Computed values

r²SCAN run on Ca3CuAl4 (Pmmn) finished: ρλ along the worst axis = 136 ×10⁻¹⁶ Ω m²
r²SCAN run on La8RuAu2 (C2/m) finished: ρλ along the worst axis = 39.9 ×10⁻¹⁶ Ω m²
r²SCAN run on La2Mo3O12 (P-421m) finished: ab-plane effective electron mass = 2.6 m_e, electron effective mass along the c axis = 2.7 m_e
r²SCAN run on Sc6In2O (Fm-3m) finished: reflectivity (450 nm) = 40 %, reflectivity (550 nm) = 53 %, reflectivity (633 nm) = 50 %, reflectivity (650 nm) = 50 %
r²SCAN run on K2CdZn2O4 (C2/m) finished: average Bader volume of K = 18.9 Å3, average Bader volume of Cd = 14.9 Å3, average Bader volume of Zn = 10.6 Å3, average Bader volume of O = 15.4 Å3
r2SCAN+rVV10 shifted to the HSE06 gap run on Cd3SeS2 (Fdd2) finished: refractive index extrapolated to infinite wavelength = 2.36, ε_inf = 5.58, real refractive index (589 nm) = 2.63, zero-frequency electronic birefringence Δn(0) = 0.001, birefringence (λ = 589 nm) = 0.009, lowest photon energy with direct absorption coefficient α_dir ≥ 1 μm⁻¹ = 1.92 eV
r2SCAN+rVV10 run on C14H10O6S (P21/m) finished: calculated band gap Eg = 3.2 eV
r2SCAN+rVV10 run on Ba7BiSe5 (Cmcm) finished: average Bader volume of Ba = 31.1 Å3, average Bader volume of Bi = 64.6 Å3, average Bader volume of Se = 43.6 Å3
r²SCAN run on LaCoZn3 (P21/m) finished: volume per atom = 19 Å³ per atom
r²SCAN run on V6MnRh (Amm2) finished: Mn local moment = 1.37 μ_B, Rh local moment = 0.10 μ_B
r2SCAN+U+rVV10 run on KMnIn2Cl5 (Cmc21) finished: calculated direct band gap = 2.88 eV
r2SCAN+U run on V(OH)F (P212121) finished: formation enthalpy = -2.1 eV per atom